First-principles data

Ba3 Cu2 O5 (P-1, No. 2) | r2SCAN | mass density 6.11 g/cm^3 | ΔE vs. competing phases 86 meV/atom | cohesive energy 4.78 eV/atom
Os2 Te2 Tm5 (Cmce, No. 64) | r2SCAN+rVV10 | mass density 10.99 g/cm^3 | density of states at the Fermi level 0.33 per eV per atom
Cd1 Co2 Nb1 P3 (P2_1/m, No. 11) | r2SCAN+rVV10 | mass density 6.70 g/cm^3 | ΔE vs. competing phases 71 meV/atom | cohesive energy 4.66 eV/atom | density of states at the Fermi level 0.52 per eV per atom
Co1 I7 Ti1 Y1 (P-1, No. 2) | r2SCAN+U+rVV10 | mass density 4.94 g/cm^3 | ΔE vs. competing phases 44 meV/atom
Mg4 Na1 (P-6, No. 174) | r2SCAN | mass density 1.57 g/cm^3 | ΔE vs. competing phases 12 meV/atom | cohesive energy 1.57 eV/atom | density of states at the Fermi level 0.38 per eV per atom
Co3 Dy1 Mn2 (P6/mmm, No. 191) | r2SCAN | mass density 8.36 g/cm^3 | ΔE vs. competing phases 95 meV/atom | density of states at the Fermi level 0.60 per eV per atom
RuNb2O6 (I4/mmm) | r2SCAN | mass density 7.09 g/cm^3 | ΔE vs. competing phases 354 meV/atom | cohesive energy 6.11 eV/atom | density of states at the Fermi level 0.25 per eV per atom
Cu1 F2 Hf1 (P2/c, No. 13) | r2SCAN | mass density 8.96 g/cm^3 | ΔE vs. competing phases 126 meV/atom | cohesive energy 5.49 eV/atom | density of states at the Fermi level 0.12 per eV per atom
Bi2 Hf1 Ni1 O6 (R3, No. 146) | r2SCAN+U+rVV10 | mass density 8.20 g/cm^3 | ΔE vs. competing phases 110 meV/atom
defect chalcopyrite HgAl2Se4 | r2SCAN | mass density 5.19 g/cm^3 | ΔE vs. competing phases -36 meV/atom | cohesive energy 3.37 eV/atom [measured: HgAl2Se4 (spinel, Fd-3m): density 6.06 g/cm³ (metastable high-pressure phase, X-ray density)]
As2 Cu15 O20 (P-1, No. 2) | r2SCAN | mass density 6.14 g/cm^3 | ΔE vs. competing phases 90 meV/atom | cohesive energy 4.06 eV/atom | density of states at the Fermi level 0.22 per eV per atom
Ir1 Ni3 O5 (Pmn2_1, No. 31) | r2SCAN+U | mass density 8.54 g/cm^3 | ΔE vs. competing phases 53 meV/atom | density of states at the Fermi level 0.18 per eV per atom
Ag3 Sb3 Sc2 (Imm2, No. 44) | r2SCAN+rVV10 | mass density 7.07 g/cm^3 | ΔE vs. competing phases 108 meV/atom | cohesive energy 3.75 eV/atom | density of states at the Fermi level 0.08 per eV per atom
Be12 O21 Sb4 (Cmc2_1, No. 36) | r2SCAN | mass density 4.53 g/cm^3 | ΔE vs. competing phases -9 meV/atom | cohesive energy 5.54 eV/atom
Fe3 N1 S2 (P1, No. 1) | r2SCAN | mass density 4.38 g/cm^3 | ΔE vs. competing phases 43 meV/atom | cohesive energy 4.49 eV/atom
V6 W1 Y1 (Pmmn, No. 59) | r2SCAN | mass density 7.42 g/cm^3 | ΔE vs. competing phases 80 meV/atom | cohesive energy 4.96 eV/atom | density of states at the Fermi level 1.29 per eV per atom
In1 O1 Ti1 (P-6m2, No. 187) | r2SCAN | mass density 5.75 g/cm^3 | ΔE vs. competing phases 342 meV/atom | cohesive energy 4.84 eV/atom | density of states at the Fermi level 0.44 per eV per atom
Ga2 Mo5 (P2/m, No. 10), spin-paired calculation | r2SCAN | mass density 9.74 g/cm^3 | cohesive energy 4.99 eV/atom | density of states at the Fermi level 0.426 per eV per atom
B1 Cr8 (P6_3mc, No. 186) | r2SCAN | mass density 6.48 g/cm^3 | ΔE vs. competing phases 209 meV/atom | cohesive energy 3.67 eV/atom
In4 Si1 (P-3, No. 147) | r2SCAN | mass density 6.47 g/cm^3 | cohesive energy 2.81 eV/atom | density of states at the Fermi level 0.39 per eV per atom
As1 Ba2 F1 O4 (C2/m, No. 12) | r2SCAN+rVV10 | mass density 5.49 g/cm^3 | ΔE vs. competing phases 16 meV/atom | cohesive energy 5.35 eV/atom
Ir1 O5 Sc2 (P1, No. 1) | r2SCAN | mass density 6.57 g/cm^3 | ΔE vs. competing phases 101 meV/atom | cohesive energy 6.34 eV/atom | density of states at the Fermi level 0.15 per eV per atom
Cr1 O6 Pt2 Ti1 (Cmmm, No. 65) | r2SCAN+U | mass density 8.64 g/cm^3 | ΔE vs. competing phases 214 meV/atom | density of states at the Fermi level 0.35 per eV per atom
Cu1 O6 W2 (R32, No. 155) | r2SCAN | mass density 8.43 g/cm^3 | ΔE vs. competing phases 120 meV/atom | cohesive energy 6.03 eV/atom | density of states at the Fermi level 0.20 per eV per atom